Computed values

ordered PbCdSe1.5S0.5 (space group I4/mmm) | LDA (remark: doubtful: the cell and its end members may not have kept one structure) | formation energy referenced to the P4/mmm phases of PbCdS2 and PbCdSe2: -1.064 meV per atom